DFT results

an O vacancy with added F near the interface of SiO2 on GaN(1-100), 0.7 Å into the amorphous SiO2 from interface 1 by HSE06 (remark: one site in one model; not checked against measurements) → binding energy (positive if bound) relative to interstitial F 3.2 Å into the amorphous SiO2 (Fermi level at the VBM of GaN) 5.31 eV, binding energy (positive if bound) relative to interstitial F 3.2 Å into the amorphous SiO2 (Fermi level at mid-gap of GaN) 3.62 eV, binding energy (positive if bound) relative to interstitial F 3.2 Å into the amorphous SiO2 (Fermi level at the CBM of GaN) 0.41 eV